crystal, system, method, distance between the Pt and C atoms of the bond being broken [angstrom], Mayer bond order of the breaking Pt–C bond, distance between the H and O atoms of the bond being broken [angstrom], Mayer bond order of the breaking H–O bond, length of the forming Pt–O bond [angstrom], MBO of the forming Pt–O bond
transition state of the gas-phase protolysis Pt(CH3)3Cp + CH3OH → Pt(CH3O)(CH3)3 + CpH, singlet path, ωB97X-D3(BJ), 2.43, 0.62, 1.46, 0.21, 2.10, 0.42